Q: What does r²SCAN give for B$_6$Co$_{21}$Ga$_2$ (#225)?
A: The phonon contribution to the Helmholtz free energy (T = 50 K) is 49 meV/atom, the phonon contribution to the Helmholtz free energy (T = 100 K) is 48 meV/atom, the phonon contribution to the Helmholtz free energy (T = 200 K) is 36 meV/atom, the phonon contribution to the Helmholtz free energy (T = 298 K) is 15 meV/atom, the phonon contribution to the Helmholtz free energy (T = 600 K) is -88 meV/atom and the phonon contribution to the Helmholtz free energy (T = 1000 K) is -283 meV/atom.

Task: estimate the r²SCAN result for elpasolite Cs2NaErF6.
Answer: phonon contribution to the Helmholtz free energy (T = 50 K) 34 meV/atom, phonon contribution to the Helmholtz free energy (T = 100 K) 29 meV/atom, phonon contribution to the Helmholtz free energy (T = 200 K) 9 meV/atom, phonon contribution to the Helmholtz free energy (T = 298 K) -22 meV/atom, phonon contribution to the Helmholtz free energy (T = 600 K) -158 meV/atom and phonon contribution to the Helmholtz free energy (T = 1000 K) -397 meV/atom

Task: estimate the r²SCAN result for KNaNbO$_5$Pr (#129).
Answer: phonon contribution to the Helmholtz free energy (T = 50 K) 57 meV/atom, phonon contribution to the Helmholtz free energy (T = 100 K) 55 meV/atom, phonon contribution to the Helmholtz free energy (T = 200 K) 42 meV/atom, phonon contribution to the Helmholtz free energy (T = 298 K) 22 meV/atom, phonon contribution to the Helmholtz free energy (T = 600 K) -79 meV/atom and phonon contribution to the Helmholtz free energy (T = 1000 K) -269 meV/atom

Q: What does r²SCAN+rVV10 give for YBi2Cu2O4Se2 (I4/mmm)?
A: The phonon contribution to the Helmholtz free energy (T = 50 K) is 42 meV/atom, the phonon contribution to the Helmholtz free energy (T = 100 K) is 38 meV/atom, the phonon contribution to the Helmholtz free energy (T = 200 K) is 21 meV/atom, the phonon contribution to the Helmholtz free energy (T = 298 K) is -5 meV/atom, the phonon contribution to the Helmholtz free energy (T = 600 K) is -126 meV/atom and the phonon contribution to the Helmholtz free energy (T = 1000 K) is -346 meV/atom.

Task: estimate the r²SCAN result for Ga$_2$NV$_3$ (#213).
Answer: phonon contribution to the Helmholtz free energy (T = 50 K) 51 meV/atom, phonon contribution to the Helmholtz free energy (T = 100 K) 50 meV/atom, phonon contribution to the Helmholtz free energy (T = 200 K) 39 meV/atom, phonon contribution to the Helmholtz free energy (T = 298 K) 20 meV/atom, phonon contribution to the Helmholtz free energy (T = 600 K) -79 meV/atom and phonon contribution to the Helmholtz free energy (T = 1000 K) -267 meV/atom

Q: What does r²SCAN+rVV10 give for MnN2Se2 (C2/m)?
A: The phonon contribution to the Helmholtz free energy (T = 50 K) is 53 meV/atom, the phonon contribution to the Helmholtz free energy (T = 100 K) is 47 meV/atom, the phonon contribution to the Helmholtz free energy (T = 200 K) is 25 meV/atom, the phonon contribution to the Helmholtz free energy (T = 298 K) is -9 meV/atom, the phonon contribution to the Helmholtz free energy (T = 600 K) is -152 meV/atom and the phonon contribution to the Helmholtz free energy (T = 1000 K) is -397 meV/atom.

Task: estimate the r²SCAN+U result for CuMnO$_4$V (#63).
Answer: phonon contribution to the Helmholtz free energy (T = 50 K) 61 meV/atom, phonon contribution to the Helmholtz free energy (T = 100 K) 59 meV/atom, phonon contribution to the Helmholtz free energy (T = 200 K) 46 meV/atom, phonon contribution to the Helmholtz free energy (T = 298 K) 26 meV/atom, phonon contribution to the Helmholtz free energy (T = 600 K) -74 meV/atom and phonon contribution to the Helmholtz free energy (T = 1000 K) -261 meV/atom

Task: estimate the r²SCAN result for La$_2$O$_9$W$_2$ (#2).
Answer: phonon contribution to the Helmholtz free energy (T = 50 K) 66 meV/atom, phonon contribution to the Helmholtz free energy (T = 100 K) 64 meV/atom, phonon contribution to the Helmholtz free energy (T = 200 K) 53 meV/atom, phonon contribution to the Helmholtz free energy (T = 298 K) 34 meV/atom, phonon contribution to the Helmholtz free energy (T = 600 K) -60 meV/atom and phonon contribution to the Helmholtz free energy (T = 1000 K) -239 meV/atom

Task: estimate the r²SCAN result for AsRhTi (#216).
Answer: phonon contribution to the Helmholtz free energy (T = 50 K) 38 meV/atom, phonon contribution to the Helmholtz free energy (T = 100 K) 35 meV/atom, phonon contribution to the Helmholtz free energy (T = 200 K) 21 meV/atom, phonon contribution to the Helmholtz free energy (T = 298 K) -3 meV/atom, phonon contribution to the Helmholtz free energy (T = 600 K) -120 meV/atom and phonon contribution to the Helmholtz free energy (T = 1000 K) -333 meV/atom

Task: estimate the r²SCAN+rVV10 result for OSe$_4$Sr$_5$ (#79).
Answer: phonon contribution to the Helmholtz free energy (T = 50 K) 24 meV/atom, phonon contribution to the Helmholtz free energy (T = 100 K) 19 meV/atom, phonon contribution to the Helmholtz free energy (T = 200 K) -5 meV/atom, phonon contribution to the Helmholtz free energy (T = 298 K) -40 meV/atom, phonon contribution to the Helmholtz free energy (T = 600 K) -192 meV/atom and phonon contribution to the Helmholtz free energy (T = 1000 K) -452 meV/atom

Q: What does r²SCAN give for stillwellite-type BGeO$_5$Pr (#144)?
A: The phonon contribution to the Helmholtz free energy (T = 50 K) is 87 meV/atom, the phonon contribution to the Helmholtz free energy (T = 100 K) is 86 meV/atom, the phonon contribution to the Helmholtz free energy (T = 200 K) is 78 meV/atom, the phonon contribution to the Helmholtz free energy (T = 298 K) is 64 meV/atom, the phonon contribution to the Helmholtz free energy (T = 600 K) is -11 meV/atom and the phonon contribution to the Helmholtz free energy (T = 1000 K) is -163 meV/atom.

Task: estimate the r²SCAN result for Ca$_4$Hf$_4$O$_{11}$ (#6).
Answer: phonon contribution to the Helmholtz free energy (T = 50 K) 57 meV/atom, phonon contribution to the Helmholtz free energy (T = 100 K) 55 meV/atom, phonon contribution to the Helmholtz free energy (T = 200 K) 44 meV/atom, phonon contribution to the Helmholtz free energy (T = 298 K) 25 meV/atom, phonon contribution to the Helmholtz free energy (T = 600 K) -72 meV/atom and phonon contribution to the Helmholtz free energy (T = 1000 K) -257 meV/atom